DFT results

## transition state 3 in the aqueous-phase Zr–O scission of the ZrO2 model cluster Zr(OH)2F-OZr(OH)3 by H3PO4, 3 further explicit waters, etchant at 1 mol/L, a path on which the metal first binds the new group; at this point: Zr-O breaks
ωB97M-V/SMD//B3LYP-D4 results
Wiberg bond index of the Zr–O bond to the leaving group: 0.04
IAO-derived charge of the zirconium center: 1.82 e
IAO charge on the leaving O: -0.79 e

## transition state in the aqueous cleavage of the Zr-O bond of ZrF3-OSi(OH)3 (a cluster model of a silicate of Zr) by water, 3 further explicit waters, in pure water, hydrolysis; at this point: Zr-O breaks
ωB97M-V/SMD//B3LYP-D4 results
Wiberg bond index of the Zr–O bond to the leaving group: 0.11
IAO-derived charge of the zirconium center: 1.88 e
IAO charge on the leaving O: -0.89 e

## TS2 of the H2O2-mediated Zr-O bond cleavage in water for the ZrO2 model cluster Zr(OH)2F-OZr(OH)3, with no O-O cleavage in H2O2, 3 further explicit waters, etchant at 1 mol/L, a path on which the metal first binds the new group; at this point: H transfer
ωB97M-V/SMD//B3LYP-D4 results
Wiberg bond index of the Zr–O bond to the leaving group: 0.76

## second transition state of Zr-O bond breaking during aqueous etching of ZrO2 with HF (modeled by the ZrF3-OZr(OH)3 cluster), 3 further explicit waters, etchant at 1 mol/L, a path on which the metal first binds the new group; at this point: 2 H transfers
ωB97M-V/SMD//B3LYP-D4 results
Wiberg bond index of the Zr–O bond to the leaving group: 0.90
IAO-derived charge of the zirconium center: 1.92 e
IAO charge on the leaving O: -0.84 e

## second intermediate in the aqueous cleavage of the Zr-O bond of Zr(OSiH3)2(OH)-OSiH3 (a cluster model of a silicate of Zr) by H3PO4, 3 further explicit waters, etchant at 1 mol/L, a path on which the metal first binds the new group; at this point: with the bond whole and a new group other than water on the metal
ωB97M-V/SMD//B3LYP-D4 results
Wiberg bond index of the Zr–O bond to the leaving group: 0.31
IAO-derived charge of the zirconium center: 1.76 e
IAO charge on the leaving O: -0.86 e

## third intermediate in the aqueous cleavage of the Zr-O bond of Zr(OH)3-OZr(OH)3 (a cluster model of ZrO2) by HO2⁻ (keeping its O-O bond), 3 further explicit waters, etchant at 1 mol/L, a path on which the metal first binds the new group; at this point: with the bond whole and a new group other than water on the metal
ωB97M-V/SMD//B3LYP-D4 results
Wiberg bond index of the Zr–O bond to the leaving group: 0.45